gallium(III) nitride, missing Ga atom next to In replacing Ga, charge -2, spin 1/2, about Cs symmetry, nucleus: N with 4 Ga at 1.94 to 1.97 Å, 2.96 Å from the atom with the most spin, mean of 2 alike by DD-PBE0 on HSE06 geometries => isotropic ¹⁴N hyperfine coupling a 4.99 MHz, axial ¹⁴N hyperfine coupling b (A∥ = a + 2b) 2.33 MHz, quadrupole coupling eQVzz/h of ¹⁴N 0.15 MHz, net spin on the atom (in its Voronoi cell) 0.040 electrons
aluminum nitride, interstitial H next to Ga replacing Al, charge 0, spin 1/2, about Cs symmetry, nucleus: N with 3 Al at 1.88 to 1.92 Å, 1 Ga at 1.95 Å and 1 H at 2.12 Å, 2.12 Å from the atom with the most spin, mean of 2 alike by HSE06 (remark: this charge is never the stable one) => isotropic ¹⁴N hyperfine coupling a 11.6 MHz, axial ¹⁴N hyperfine coupling b (A∥ = a + 2b) 3.43 MHz, quadrupole coupling eQVzz/h of ¹⁴N 0.91 MHz, field-gradient asymmetry η 0.33, net spin on the atom (in its Voronoi cell) 0.060 electrons, net s spin on the atom (in its PAW sphere) 0.005 electrons
BN (space group F-43m), vacancy of B next to interstitial H, charge +1, spin 3/2, about C3v symmetry, nucleus: N with 1 H at 1.03 Å and 3 B at 1.56 Å, 2.78 Å from the atom with the most spin by r²SCAN on HSE06 geometries (remark: a state with opposed spins is lower; not HSE06's ground state; in a test radical the isotropic part was over 25% off the all-electron value) => isotropic ¹⁴N hyperfine coupling a 0.65 MHz, axial ¹⁴N hyperfine coupling b (A∥ = a + 2b) 1.16 MHz
beta-Si3N4 (space group P63/m), Rh on Si's site, charge -1, spin 1, about C1 symmetry, nucleus: N with 2 Si at 1.67 to 1.68 Å and 1 Rh at 1.91 Å, 1.91 Å from the atom with the most spin by DD-PBE0 on HSE06 geometries => isotropic ¹⁴N hyperfine coupling a 7.74 MHz, axial ¹⁴N hyperfine coupling b (A∥ = a + 2b) -2.49 MHz, quadrupole coupling eQVzz/h of ¹⁴N -1.74 MHz, net spin on the atom (in its Voronoi cell) 0.190 electrons
Si2N2O (space group Cmc21), N on O's site next to O on N's site, charge -1, spin 1/2, about C1 symmetry, nucleus: N with 3 Si at 1.73 to 1.74 Å, 2.69 Å from the atom with the most spin by r²SCAN on HSE06 geometries (remark: this charge is never the stable one; in a test radical the isotropic part was over 25% off the all-electron value) => isotropic ¹⁴N hyperfine coupling a 10.2 MHz, axial ¹⁴N hyperfine coupling b (A∥ = a + 2b) 2.62 MHz